Calculated properties

Task: estimate the r2SCAN result for barium metasilicate (BaSiO3) (P2_12_12_1) (at p = 6 GPa).
Answer: distance from Ba to its farthest first-shell neighbor 3.051 Å and relative volume variation -8.446 %